Calculated properties

SnMgCuAgTe<sub>4</sub> (I-4), uniaxial strain ∥ [001]: +1% by r2SCAN -> volume 32 Å^3/atom
K2Li2PtO4 (C2/m), +1% uniaxial strain along [001], other dimensions held by DSH -> calculated minimum direct band gap 5.041 eV
HgK<sub>2</sub>Te<sub>2</sub> (I4/mmm) by LDA -> heat of formation -0.6 eV atom⁻¹
ordered SrAl<sub>0.5</sub>In<sub>1.5</sub> (Cm) by OFR2 -> DOS within ~0.2 eV of E<sub>F</sub> 0.326 states/eV per atom